Computed values

At the ωB97M-V/SMD//B3LYP-D4 with 12 explicit outer waters plus a DLPNO-CCSD(T) correction found without them level, the aqueous equilibrium C4H5O5⁻ ⇌ C4H4O5²⁻ + H⁺ (ligand, in any protonation state: L-malate) (remark: the method's mean absolute error on like measurements is 1.0 log units) shows a pKa value at 25 °C of 4.8.

According to r2SCAN-D4/SMD//B3LYP-D4 with no outer waters and a literature proton hydration energy, the formation of neutral [La(C6H5O7)(H2O)6] plus H2O and H⁺ from the [La(C6H6O7)(H2O)7]⁺ cation in water (ligand, in any protonation state: citrate) (remark: the same calculation in ωB97M-V/SMD missed its lab check; the method's mean absolute error on like measurements is 4.0 log units) has a pKa value at 25 °C of 2.5.

At the LC-ωPBE-D3(BJ)/SMD//B3LYP-D4 with no outer waters and a literature proton hydration energy level, the aqueous equilibrium [As(C2O4)(OH)4]⁻ ⇌ [AsO2(C2O4)(OH)]²⁻ + H2O + H⁺ (ligand, in any protonation state: oxalate) (remark: the same calculation in ωB97M-V/SMD missed its lab check; the method's mean absolute error on like measurements is 4.1 log units) shows a pKa value at 25 °C of 12.6.

At the ωB97M-V/C-PCM//B3LYP-D4 with no outer waters and a literature proton hydration energy level, the aqueous equilibrium [Ti(C6H4O2)2(H2O)2] ⇌ [Ti(C6H4O2)2(OH)(H2O)]⁻ + H⁺ (ligand, in any protonation state: catecholate) (remark: the same calculation in ωB97M-V/SMD missed its lab check) shows a pKa value at 25 °C of -1.6.

At the PBE0-D3(BJ)/SMD//B3LYP-D4 with no outer waters and a literature proton hydration energy level, the loss of H⁺ from [Co(C3H2O4)(H2O)4]⁺ to give [Co(C3H2O4)(OH)(H2O)3] in water (ligand, in any protonation state: malonate) (remark: the same calculation in ωB97M-V/SMD missed its lab check; the method's mean absolute error on like measurements is 4.1 log units) shows a pKa value at 25 °C of 3.6.

According to ωB97M-V/SMD//B3LYP-D4 with 12 explicit outer waters, the deprotonation of [Sc(C6H5O7)(H2O)4] to [Sc(C6H5O7)(OH)(H2O)3]⁻ and H⁺ in aqueous solution (ligand, in any protonation state: citrate) (remark: this method missed its lab check; the method's mean absolute error on like measurements is 1.6 log units) has a pKa value at 25 °C of 7.0 and a standard Gibbs free energy of reaction at 25 °C of 39.7 kJ mol⁻¹.

According to PBE0-D3(BJ)/SMD//B3LYP-D4 with no outer waters and a literature proton hydration energy, the aqueous-phase deprotonation [Y(C3H3O4)(H2O)7]²⁺ → [Y(C3H2O4)(H2O)5]⁺ + H⁺ + 2 H2O (ligand, in any protonation state: malonate) (remark: the same calculation in ωB97M-V/SMD missed its lab check; the method's mean absolute error on like measurements is 4.1 log units) has a pKa value at 25 °C of 0.4.

According to ωB97M-V/SMD//B3LYP-D4 with 12 explicit outer waters, the acid ionization of [Ce(HSO4)(H2O)7]³⁺ in water to H⁺ and the conjugate base [Ce(SO4)(H2O)7]²⁺ (ligand, in any protonation state: sulfate) (remark: this method missed its lab check; the method's mean absolute error on like measurements is 1.6 log units) has a pKa value at 25 °C of -7.2 and a standard Gibbs free energy of reaction at 25 °C of -41.0 kJ mol⁻¹.

At the r2SCAN-D4/SMD//B3LYP-D4 with no outer waters and a literature proton hydration energy level, the deprotonation of [Fe(C2H6O7P2)(H2O)4] to [Fe(C2H5O7P2)(H2O)4]⁻ and H⁺ in aqueous solution (ligand, in any protonation state: 1-hydroxyethane-1,1-diphosphonate) (remark: the same calculation in ωB97M-V/SMD missed its lab check; the method's mean absolute error on like measurements is 4.0 log units) shows a pKa value at 25 °C of 5.5.

According to ωB97M-V/SMD//B3LYP-D4 with no outer waters and a literature proton hydration energy, the aqueous equilibrium [Au(HSO4)(OH)(H2O)2]⁺ ⇌ [Au(SO4)(OH)(H2O)2] + H⁺ (ligand, in any protonation state: sulfate) (remark: this method missed its lab check; the method's mean absolute error on like measurements is 4.1 log units) has a pKa value at 25 °C of -11.0 and a standard Gibbs free energy of reaction at 25 °C of -62.9 kJ mol⁻¹.

At the PBE0-D3(BJ)/SMD//B3LYP-D4 with 12 explicit outer waters level, the aqueous equilibrium [Ag(C2H7NO)(H2O)]⁺ ⇌ [Ag(C2H7NO)(OH)] + H⁺ (ligand, in any protonation state: ethanolamine) (remark: the same calculation in ωB97M-V/SMD missed its lab check; the method's mean absolute error on like measurements is 2.2 log units) shows a pKa value at 25 °C of 9.5.

At the ωB97M-V/SMD//B3LYP-D4 with no outer waters and a literature proton hydration energy level, the aqueous equilibrium [Cr(C3H3O4)(H2O)4]²⁺ ⇌ [Cr(C3H2O4)(H2O)4]⁺ + H⁺ (ligand, in any protonation state: malonate) (remark: this method missed its lab check; the method's mean absolute error on like measurements is 4.1 log units) shows a pKa value at 25 °C of -7.4 and a standard Gibbs free energy of reaction at 25 °C of -42.1 kJ mol⁻¹.

According to r2SCAN-D4/SMD//B3LYP-D4 with no outer waters and a literature proton hydration energy, the loss of H⁺ from [Pd(CH3N5)(OH)(H2O)2]⁺ to give [Pd(CH2N5)(OH)(H2O)2] in water (ligand, in any protonation state: 5-aminotetrazolate) (remark: the same calculation in ωB97M-V/SMD missed its lab check; the method's mean absolute error on like measurements is 4.0 log units) has a pKa value at 25 °C of 3.4.

At the DLPNO-CCSD(T)/CBS//B3LYP-D4 plus ωB97M-V/SMD solvation with no outer waters and a literature proton hydration energy level, the aqueous equilibrium [As(C2H4NO2)(OH)5]⁻ ⇌ [AsO3(C2H4NO2)]²⁻ + 2 H2O + H⁺ (ligand, in any protonation state: glycinate) (remark: the same calculation in ωB97M-V/SMD missed its lab check; the method's mean absolute error on like measurements is 4.4 log units) shows a pKa value at 25 °C of 3.1.